Computed values

wurtzite AlN in P63mc, Ca on Al's site next to interstitial H, net spin 1 μB at charge -1 and 0 μB at charge -2 by HISS + one-dimensional multiphonon theory with HSE06 coupling (remark: one charge is never the lowest (negative U); the pair isn't bound at some charges; from an extrapolated curve; other routes probably dominate; depends on where the coupling is taken; such values missed their lab check badly, and real capture can be far faster) -> direct multiphonon capture cross-section at 300 K (hole capture at charge -2) 5.2e-21 cm²
zinc-blende carborundum, Mn incorporated on the Si sublattice (Mn_Si), μ_tot(q = +1) = 2 μB, μ_tot(q = 0) = 3 μB by r²SCAN + one-dimensional multiphonon theory with HSE06 coupling (remark: the carrier changes its orbital on the way; other routes probably dominate; such values missed their lab check badly, and real capture can be far faster) -> direct multiphonon capture cross-section at 300 K (hole capture at charge 0) 2.8e-18 cm²
diamond cubic Si in Fd-3m, O on Si's site, net spin 0 μB at charge 0 and 1 μB at charge -1 by HISS + one-dimensional multiphonon theory with HSE06 coupling (remark: it has rearranged away from the named sites; a lower electronic state was found; such values missed their lab check badly, and real capture can be far faster) -> direct multiphonon capture cross-section at 300 K (electron capture at charge 0) 2.8e-15 cm²
cubic diamond (carbon), substitutional Cl impurity (Cl_C), μ_tot(q = -1) = 2 μB, μ_tot(q = -2) = 1 μB by r²SCAN + one-dimensional multiphonon theory with HSE06 coupling (remark: the carrier changes its orbital on the way; one charge would lose its carrier to a band; such values missed their lab check badly, and real capture can be far faster) -> direct multiphonon capture cross-section at 300 K (electron capture at charge -1) 4e-24 cm²
gallium(III) nitride (GaN), Ca incorporated on the Ga sublattice paired with a Ga vacancy defect (Ca_Ga–Vac_Ga), μ_tot(q = 0) = 0 μB, μ_tot(q = -1) = 1 μB by r²SCAN + one-dimensional multiphonon theory with HSE06 coupling (remark: a lower electronic state was found; other routes probably dominate; such values missed their lab check badly, and real capture can be far faster) -> direct multiphonon capture cross-section at 300 K (hole capture at charge -1) 1.5e-15 cm²
zinc(II) oxide (ZnO), vanadium incorporated on the Zn sublattice, μ_tot(q = +3) = 0 μB, μ_tot(q = +2) = 1 μB by HSE06 + one-dimensional multiphonon theory (remark: other routes probably dominate; the repulsion is overstated; such values missed their lab check badly, and real capture can be far faster) -> direct multiphonon capture cross-section at 300 K (hole capture at charge +2) 1.1e-24 cm², direct multiphonon capture cross-section at 450 K (hole capture at charge +2) 6.7e-24 cm², direct multiphonon capture coefficient at 300 K (hole capture at charge +2) 9.8e-18 cm³/s
cubic scandium(III) oxide in Ia3̄, N incorporated on the O sublattice (N_O), μ_tot(q = +3) = 2 μB, μ_tot(q = +2) = 1 μB by HSE06 + one-dimensional multiphonon theory (remark: one charge is never the lowest (negative U); the repulsion is overstated; such values missed their lab check badly, and real capture can be far faster) -> direct multiphonon capture cross-section at 300 K (hole capture at charge +2) 4.8e-20 cm², direct multiphonon capture cross-section at 150 K (hole capture at charge +2) 2.1e-21 cm², direct multiphonon capture cross-section at 450 K (hole capture at charge +2) 1.9e-19 cm², direct multiphonon capture coefficient at 300 K (hole capture at charge +2) 2.1e-13 cm³/s, activation energy of the capture cross-section near 300 K (hole capture at charge +2) 0.10 eV
sphalerite (zinc(II) sulfide), S vacancy defect (Vac_S), μ_tot(q = +1) = 1 μB, μ_tot(q = 0) = 0 μB by HSE06 + one-dimensional multiphonon theory (remark: one charge is never the lowest (negative U); one vibration describes it poorly; other routes probably dominate; such values missed their lab check badly, and real capture can be far faster) -> direct multiphonon capture cross-section at 300 K (electron capture at charge +1) 5.5e-16 cm², direct multiphonon capture cross-section at 150 K (electron capture at charge +1) 3.3e-18 cm², direct multiphonon capture cross-section at 450 K (electron capture at charge +1) 5.5e-15 cm², direct multiphonon capture coefficient at 300 K (electron capture at charge +1) 1.4e-08 cm³/s, activation energy of the capture cross-section near 300 K (electron capture at charge +1) 0.17 eV, direct multiphonon capture cross-section at 300 K (hole capture at charge 0) 2.4e-15 cm²
cadmium(II) telluride (CdTe), Ru incorporated on the Cd sublattice (Ru_Cd), total magnetic moment 1 μB for q = +1 and 2 μB for q = 0, metastable configuration at q = 0 by HISS + one-dimensional multiphonon theory with HSE06 coupling (remark: a lower electronic state was found; from an extrapolated curve; such values missed their lab check badly, and real capture can be far faster) -> direct multiphonon capture cross-section at 300 K (hole capture at charge 0) 1.4e-14 cm²
hafnium dioxide (HfO₂) in Pca2₁, N incorporated on the O sublattice (N_O), O site in a shell of 3 Hf, mean radius 2.10 Å, charge states +2 and +1 with net moments of 1 μB and 0 μB respectively, the +1 state being metastable by HSE06 + one-dimensional multiphonon theory (remark: such values missed their lab check badly, and real capture can be far faster) -> direct multiphonon capture cross-section at 300 K (hole capture at charge +1) 5.9e-19 cm², direct multiphonon capture cross-section at 150 K (hole capture at charge +1) 5.4e-20 cm², direct multiphonon capture cross-section at 450 K (hole capture at charge +1) 2.5e-18 cm², direct multiphonon capture coefficient at 300 K (hole capture at charge +1) 3.7e-12 cm³/s, activation energy of the capture cross-section near 300 K (hole capture at charge +1) 0.09 eV
MgO in Fm-3m, Os on Mg's site, net spin 0 μB at charge 0 and 1 μB at charge -1 by r²SCAN + one-dimensional multiphonon theory with HSE06 coupling (remark: from an extrapolated curve; such values missed their lab check badly, and real capture can be far faster) -> direct multiphonon capture cross-section at 300 K (electron capture at charge 0) 1.6e-20 cm²
alpha-quartz GeO2 in P3121, interstitial H, net spin 0 μB at charge +1 and 1 μB at charge 0 by HSE06 + one-dimensional multiphonon theory (remark: one charge is never the lowest (negative U); the carrier changes its orbital on the way; from an extrapolated curve; other routes probably dominate; such values missed their lab check badly, and real capture can be far faster) -> direct multiphonon capture cross-section at 300 K (electron capture at charge +1) 2.1e-18 cm², direct multiphonon capture cross-section at 150 K (electron capture at charge +1) 4.2e-23 cm², direct multiphonon capture cross-section at 450 K (electron capture at charge +1) 1.2e-16 cm², direct multiphonon capture coefficient at 300 K (electron capture at charge +1) 3.8e-11 cm³/s, activation energy of the capture cross-section near 300 K (electron capture at charge +1) 0.31 eV
β-gallia in C2/m, Ga vacancy defect paired with a H interstitial (Vac_Ga–Hᵢ), Ga site in a shell of 4 O, mean radius 1.84 Å, charge states -1 and -2 with net moments of 1 μB and 0 μB respectively, the -1 state being metastable by r²SCAN + one-dimensional multiphonon theory with HSE06 coupling (remark: the host also self-traps holes; from an extrapolated curve; near or past the s-wave limit, so it only shows fast capture; such values missed their lab check badly, and real capture can be far faster) -> direct multiphonon capture cross-section at 300 K (hole capture at charge -2) 7.9e-14 cm²
tetragonal rutile stannic oxide, N incorporated on the O sublattice (N_O), μ_tot(q = +5) = 0 μB, μ_tot(q = +4) = 1 μB by r²SCAN + one-dimensional multiphonon theory with HSE06 coupling (remark: it has rearranged away from the named sites; the same atoms are lower as another defect; an unsure charge correction; one charge would lose its carrier to a band; the carrier changes its orbital on the way; from an extrapolated curve; other routes probably dominate; such values missed their lab check badly, and real capture can be far faster) -> direct multiphonon capture cross-section at 300 K (electron capture at charge +5) 5.5e-17 cm²
indium(III) phosphide (InP), Pd incorporated on the In sublattice (Pd_In), μ_tot(q = +1) = 2 μB, μ_tot(q = 0) = 3 μB by DD-r²SCAN + one-dimensional multiphonon theory with HSE06 coupling (remark: the same atoms are lower as another defect; the spin is unsure; from an extrapolated curve; such values missed their lab check badly, and real capture can be far faster) -> direct multiphonon capture cross-section at 300 K (hole capture at charge 0) 3.4e-14 cm²
rhombohedral lanthanum aluminum oxide in R3̄c, H interstitial (Hᵢ), μ_tot(q = 0) = 1 μB, μ_tot(q = -1) = 0 μB by HISS + one-dimensional multiphonon theory with HSE06 coupling (remark: one charge is never the lowest (negative U); one vibration describes it poorly; from an extrapolated curve; such values missed their lab check badly, and real capture can be far faster) -> direct multiphonon capture cross-section at 300 K (electron capture at charge 0) 1.5e-14 cm²
alpha-quartz silicon dioxide, Ge incorporated on the Si sublattice paired with a Na interstitial (Ge_Si–Naᵢ), total magnetic moment 1 μB for q = 0 and 0 μB for q = -1, metastable configuration at q = -1 by DD-r²SCAN + one-dimensional multiphonon theory with HSE06 coupling (remark: one charge is never the lowest (negative U); such values missed their lab check badly, and real capture can be far faster) -> direct multiphonon capture cross-section at 300 K (electron capture at charge 0) 4.1e-16 cm²
zinc-blende GaAs in F-43m, Pd on Ga's site, net spin 2 μB at charge -1 and 1 μB at charge -2 by r²SCAN + one-dimensional multiphonon theory with HSE06 coupling (remark: the spin is unsure; such values missed their lab check badly, and real capture can be far faster) -> direct multiphonon capture cross-section at 300 K (electron capture at charge -1) 9.8e-18 cm²
bixbyite indium sesquioxide, N incorporated on the O sublattice (N_O), μ_tot(q = 0) = 1 μB, μ_tot(q = -1) = 0 μB by DD-r²SCAN + one-dimensional multiphonon theory with HSE06 coupling (remark: the host also self-traps holes; other routes probably dominate; such values missed their lab check badly, and real capture can be far faster) -> direct multiphonon capture cross-section at 300 K (hole capture at charge -1) 1.6e-21 cm²
disilicon dinitride oxide (Si₂N₂O) in Cmc2₁, Sb incorporated on the Si sublattice (Sb_Si), μ_tot(q = 0) = 1 μB, μ_tot(q = -1) = 0 μB by DD-r²SCAN + one-dimensional multiphonon theory with HSE06 coupling (remark: such values missed their lab check badly, and real capture can be far faster) -> direct multiphonon capture cross-section at 300 K (electron capture at charge 0) 2.5e-24 cm²
h-BN in P63/mmc, vacancy of B, net spin 1 μB at charge -2 and 0 μB at charge -3, in a metastable form at charge -3 by r²SCAN + one-dimensional multiphonon theory with HSE06 coupling (remark: an unsure charge correction; the repulsion is overstated; such values missed their lab check badly, and real capture can be far faster) -> direct multiphonon capture cross-section at 300 K (electron capture at charge -2) 1.1e-23 cm²
InGaZnO4 in P2/m, Sn on In's site next to a vacancy of Zn, with its cations ordered, on the In site with 6 O neighbours at a mean 2.19 Å, net spin 1 μB at charge 0 and 0 μB at charge -1 by HISS + one-dimensional multiphonon theory with HSE06 coupling (remark: one charge is never the lowest (negative U); near or past the s-wave limit, so it only shows fast capture; such values missed their lab check badly, and real capture can be far faster) -> direct multiphonon capture cross-section at 300 K (hole capture at charge -1) 8.1e-14 cm²
hafnium zirconate (HfZrO₄) in Pc, O self-interstitial (Oᵢ), μ_tot(q = 0) = 0 μB, μ_tot(q = -1) = 1 μB by r²SCAN + one-dimensional multiphonon theory with HSE06 coupling (remark: a lower electronic state was found; one charge is never the lowest (negative U); from an extrapolated curve; such values missed their lab check badly, and real capture can be far faster) -> direct multiphonon capture cross-section at 300 K (electron capture at charge 0) 4.5e-17 cm²
rutile titania, Mn incorporated on the Ti sublattice (Mn_Ti), μ_tot(q = -1) = 4 μB, μ_tot(q = -2) = 5 μB by HSE06 + one-dimensional multiphonon theory (remark: the carrier changes its orbital on the way; depends on the cell's size; from an extrapolated curve; such values missed their lab check badly, and real capture can be far faster) -> direct multiphonon capture cross-section at 300 K (electron capture at charge -1) 1.4e-15 cm², direct multiphonon capture cross-section at 150 K (electron capture at charge -1) 2e-15 cm², direct multiphonon capture cross-section at 450 K (electron capture at charge -1) 1.1e-15 cm², direct multiphonon capture coefficient at 300 K (electron capture at charge -1) 1.7e-08 cm³/s, activation energy of the capture cross-section near 300 K (electron capture at charge -1) -0.02 eV
α-aluminium oxide, Zn incorporated on the Al sublattice (Zn_Al), μ_tot(q = +1) = 2 μB, μ_tot(q = 0) = 1 μB by r²SCAN + one-dimensional multiphonon theory with HSE06 coupling (remark: the carrier changes its orbital on the way; a real capture probably passes through an excited state; such values missed their lab check badly, and real capture can be far faster) -> direct multiphonon capture cross-section at 300 K (hole capture at charge 0) 2.9e-16 cm²
β-trisilicon tetranitride, B incorporated on the Si sublattice paired with a N vacancy defect (B_Si–Vac_N), N site with 3 Si ligands, mean bond length 1.73 Å, net spin moment 1 μB when the charge is +1 and 0 μB when it is 0 by r²SCAN + one-dimensional multiphonon theory with HSE06 coupling (remark: one charge is never the lowest (negative U); from an extrapolated curve; such values missed their lab check badly, and real capture can be far faster) -> direct multiphonon capture cross-section at 300 K (hole capture at charge 0) 4.8e-20 cm²
monoclinic ZrO2 in P21/c, N on O's site, on the O site with 3 Zr neighbours at a mean 2.09 Å, net spin 1 μB at charge +2 and 0 μB at charge +1, in a metastable form at charge +1 by HSE06 + one-dimensional multiphonon theory (remark: it has rearranged away from the named sites; one charge is never the lowest (negative U); other routes probably dominate; depends on where the coupling is taken; such values missed their lab check badly, and real capture can be far faster) -> direct multiphonon capture cross-section at 300 K (electron capture at charge +2) 6.7e-22 cm², direct multiphonon capture cross-section at 150 K (electron capture at charge +2) 2.2e-22 cm², direct multiphonon capture cross-section at 450 K (electron capture at charge +2) 3.8e-21 cm², direct multiphonon capture coefficient at 300 K (electron capture at charge +2) 4.5e-15 cm³/s, activation energy of the capture cross-section near 300 K (electron capture at charge +2) 0.08 eV
CuAu-I ordered InGaAs2 in P-4m2, Rh on Ga's site, net spin 1 μB at charge +1 and 2 μB at charge 0 by r²SCAN + one-dimensional multiphonon theory with HSE06 coupling (remark: the spin is unsure; from an extrapolated curve; such values missed their lab check badly, and real capture can be far faster) -> direct multiphonon capture cross-section at 300 K (hole capture at charge 0) 2.8e-14 cm²
zircon (ZrSiO₄), O vacancy defect (Vac_O), μ_tot(q = 0) = 0 μB, μ_tot(q = -1) = 1 μB by HSE06 + one-dimensional multiphonon theory (remark: from an extrapolated curve; such values missed their lab check badly, and real capture can be far faster) -> direct multiphonon capture cross-section at 300 K (electron capture at charge 0) 3.1e-15 cm², direct multiphonon capture cross-section at 150 K (electron capture at charge 0) 4.8e-15 cm², direct multiphonon capture cross-section at 450 K (electron capture at charge 0) 2.4e-15 cm², direct multiphonon capture coefficient at 300 K (electron capture at charge 0) 1.8e-08 cm³/s, activation energy of the capture cross-section near 300 K (electron capture at charge 0) -0.02 eV